LAK on r²SCAN geometries gives an O atom (bonded to 2 In and 1 Ga; 2.00 Å from the defect) at an O vacancy holding two H (charge +2; as one H on metal and a hydroxyl; the missing O was bonded to 2 In, 1 Ga and 1 Zn; nearest metals Ga at 1.8 Å, In at 2.2 Å, Zn at 2.5 Å, In at 2.5 Å and In at 3.6 Å) in a-InGaZnO (In:Ga:Zn = 2:3:1) (remark: such values missed their lab check; a learned potential made the glass) a ¹⁷O QCC (C_Q) of 4.67 MHz.
HSE06 on r²SCAN geometries predicts that an O atom (bonded to 2 Ga and 2 Zn; 3.72 Å from the defect) at interstitial H (charge -1; as H on metal; nearest metals In at 1.9 Å, Ga at 2.0 Å, Zn at 2.6 Å, Ga at 3.1 Å and Zn at 3.4 Å) in amorphous InGaZnO4 (remark: such values missed their lab check; a learned potential made the glass; usually not the lowest form at this charge) has a ¹⁷O QCC (C_Q) of -2.88 MHz.
r²SCAN predicts that an O atom (bonded to 3 Ga; 3.26 Å from the defect) at interstitial H (charge +1; as a hydroxyl; nearest metals Ga at 2.4 Å, Ga at 2.5 Å, Ga at 2.6 Å, Ga at 2.7 Å and Ga at 3.2 Å) in amorphous Ga2O3 (remark: such values missed their lab check; a learned potential made the glass) has a ¹⁷O QCC (C_Q) of 7.19 MHz and a ηQ of 0.27.
r²SCAN predicts that an O atom (bonded to 1 Ga and 2 Zn; 3.45 Å from the defect) at interstitial H (charge -1; as a hydroxyl; nearest metals Zn at 2.4 Å, Ga at 2.6 Å, Ga at 2.7 Å, Zn at 3.0 Å and Ga at 3.0 Å) in amorphous In-Ga-Zn oxide (In:Ga:Zn = 1:1:2) (remark: such values missed their lab check; a learned potential made the glass; metals trap two of the electrons, and in HSE06 such forms are almost never as stable as charge +1) has a ¹⁷O QCC (C_Q) of 5.86 MHz and a ηQ of 0.66.
LAK on r²SCAN geometries gives an O atom (bonded to 1 In and 3 Zn; 2.83 Å from the defect) at an O vacancy (charge 0; the missing O was bonded to 1 In, 1 Ga and 1 Zn; nearest metals Ga at 1.5 Å, In at 1.7 Å, Zn at 2.3 Å, In at 3.2 Å and Zn at 3.4 Å) in amorphous In-Ga-Zn oxide (In:Ga:Zn = 4:2:3) (remark: such values missed their lab check; a learned potential made the glass) a ¹⁷O QCC (C_Q) of -1.62 MHz.
r²SCAN gives an O atom (bonded to 3 In and 1 Zn at 2.13 to 2.25 Å) in a-InGaZnO (In:Ga:Zn = 2:2:1) (undefected host, quenched structure no. 5) (remark: such values missed their lab check; a learned potential made the glass) a ¹⁷O QCC (C_Q) of 2.81 MHz and a ηQ of 0.81.
LAK on r²SCAN geometries gives an O atom (bonded to 3 In at 2.13 to 2.20 Å) in amorphous In-Ga oxide (In:Ga = 3:1) (defect-free, quenched sample 4) (remark: such values missed their lab check; a learned potential made the glass) a ¹⁷O QCC (C_Q) of -3.30 MHz.
LAK on r²SCAN geometries predicts that an O atom (bonded to 2 In, 1 Ga and 1 Zn; 3.76 Å from the defect) at interstitial H (charge -1; as H on metal; nearest metals Ga at 1.6 Å, In at 2.1 Å, Ga at 2.9 Å, Ga at 3.3 Å and Ga at 3.7 Å) in a-InGaZnO (In:Ga:Zn = 2:1:1) (remark: such values missed their lab check; a learned potential made the glass; usually not the lowest form at this charge; includes a lasting rearrangement of the glass) has a ¹⁷O QCC (C_Q) of -1.92 MHz.
LAK on r²SCAN geometries gives an O atom (bonded to 1 In and 2 Ga; 2.86 Å from the defect) at interstitial H (charge -1; as H on metal; nearest metals Ga at 1.6 Å, Ga at 2.1 Å, Zn at 2.9 Å, Ga at 3.2 Å and Ga at 3.2 Å) in amorphous In-Ga-Zn oxide (In:Ga:Zn = 2:1:2) (remark: such values missed their lab check; a learned potential made the glass; usually not the lowest form at this charge; the sign means little, as η is near 1) a ¹⁷O QCC (C_Q) of -3.73 MHz.
r²SCAN predicts that an O atom (bonded to 1 In and 3 Zn; 3.85 Å from the defect) at an O vacancy (charge +2; the missing O was bonded to 2 In and 1 Zn; nearest metals In at 2.3 Å, Zn at 2.3 Å, In at 2.7 Å, Zn at 2.8 Å and Zn at 2.9 Å) in a-InZnO (In:Zn = 1:3) (remark: such values missed their lab check; a learned potential made the glass) has a ¹⁷O QCC (C_Q) of 3.17 MHz and a ηQ of 0.69.
HSE06 on r²SCAN geometries gives an O atom (bonded to 2 In and 1 Zn; 3.12 Å from the defect) at interstitial H (charge +1; as a hydroxyl; nearest metals Zn at 2.4 Å, In at 2.7 Å, In at 2.9 Å, In at 2.9 Å and In at 2.9 Å) in amorphous In-Ga-Zn oxide (In:Ga:Zn = 5:1:3) (remark: such values missed their lab check; a learned potential made the glass; includes a lasting rearrangement of the glass) a ¹⁷O QCC (C_Q) of 5.61 MHz.
HSE06 on r²SCAN geometries gives an O atom (bonded to 1 In and 2 Ga; 3.73 Å from the defect) at interstitial H (charge +1; as a hydroxyl; nearest metals Ga at 2.3 Å, Ga at 2.6 Å, Ga at 2.6 Å, Ga at 2.7 Å and Ga at 2.9 Å) in a-InGaO (In:Ga = 1:5) (remark: such values missed their lab check; a learned potential made the glass) a ¹⁷O QCC (C_Q) of 4.85 MHz.
LAK on r²SCAN geometries gives an O atom (bonded to 1 Ga and 3 Zn; 2.94 Å from the defect) at interstitial H (charge -1; as H on metal; nearest metals Zn at 1.7 Å, Zn at 1.7 Å, Zn at 2.4 Å, Zn at 3.1 Å and In at 3.1 Å) in a-InGaZnO (In:Ga:Zn = 1:3:2) (remark: such values missed their lab check; a learned potential made the glass; usually not the lowest form at this charge; the sign means little, as η is near 1) a ¹⁷O QCC (C_Q) of -3.43 MHz.
LAK on r²SCAN geometries gives an O atom (bonded to 2 In, 1 Ga and 1 Zn; 3.50 Å from the defect) at interstitial H (charge -1; as a hydroxyl; nearest metals Ga at 2.4 Å, In at 2.6 Å, Zn at 2.7 Å, In at 2.7 Å and In at 2.9 Å) in a-InGaZnO (In:Ga:Zn = 3:1:2) (remark: such values missed their lab check; a learned potential made the glass; metals trap two of the electrons, and in HSE06 such forms are almost never as stable as charge +1; includes a lasting rearrangement of the glass) a ¹⁷O QCC (C_Q) of -1.83 MHz.
r²SCAN with semicore states predicts that an O atom (bonded to 2 In and 2 Ga at 1.87 to 2.62 Å) in a-InGaO (In:Ga = 2:1) (undefected host, quenched structure no. 2) (remark: such values missed their lab check; a learned potential made the glass) has a ¹⁷O QCC (C_Q) of -3.18 MHz.